{"compound": "low-cristobalite SiO2(101) (single-silanol coverage: 4.9 nm⁻²)", "system": "band of the Si-O stretch of OH bonded to Si (mixed with the motion of the slab's own bonds; bend of OH bonded to Si; the higher in wavenumber of 2 such; 6 modes per cell) at the reacting site after the step O-H* + MoOCl4 → O-MoOCl3* + HCl, 1.6 nm² cell", "method": "r2SCAN+rVV10", "remark": "such values missed their lab check in r2SCAN+rVV10; the product may have lower forms", "harmonic wavenumber (intensity-weighted mean) [cm-1]": 973, "harmonic wavenumber with D in place of H [cm-1]": 954}